{"compound": "monoclinic TiTaAl₂", "space_group": "P2/m", "method": "BLYP", "mean atomic volume [Å³/atom]": 18}
{"compound": "orthorhombic Ca₂Pt₅AuAl₄", "space_group": "Cmmm", "system": "uniaxial strain ∥ [001]: +0.75%", "method": "PBEsol", "remark": "without LO-TO splitting", "highest phonon wavenumber at q = 0 (without LO–TO splitting) [cm-1]": 416}
{"compound": "rhombohedral Sr₄N₂HI", "space_group": "R3̄m", "method": "LDA (VWN)", "electron band mass [m_e]": 0.72}
{"compound": "tetragonal CsMg₄P₃", "space_group": "P4/mmm", "method": "vdW-DF3-opt1", "electron band mass [m_e]": 0.35}
{"compound": "orthorhombic Mg₂GaSi", "space_group": "Amm2", "system": "uniaxial strain ∥ [100]: -2.25%", "method": "HSE06", "calculated electronic band gap [eV]": 0.0}
{"compound": "orthorhombic BaCaBeN₂", "space_group": "Cmcm", "method": "LAK", "mean atomic volume [Å³/atom]": 18}
{"compound": "hexagonal BaMgAu", "space_group": "P6̄m2", "method": "SG4", "resistivity–mean free path product in the basal plane [10⁻¹⁶ Ω m²]": 15.23, "ρ0 × λ (∥ c) [10⁻¹⁶ Ω m²]": 21.67}
{"compound": "CsH2P", "space_group": "Amm2", "method": "r2SCAN", "mean atomic volume [Å³/atom]": 23}
{"compound": "antifluorite lithium telluride", "space_group": "Fm3̄m", "method": "PBEsol", "ω_max(Γ) of the simulation cell [cm-1]": 398.5}
{"compound": "orthorhombic RbTlGeCl₅Br", "space_group": "Imm2", "method": "r2SCAN", "E_form [eV atom⁻¹]": -1.3}
{"compound": "TiNbRu2", "space_group": "P4/mmm", "method": "OFR2", "E_form [eV atom⁻¹]": -0.5}
{"compound": "In3Al3As3N2Sb", "space_group": "Cm", "method": "optB88-vdW", "remark": "doubtful: it includes the strain energy of another functional's geometry", "E_form [eV atom⁻¹]": -0.3}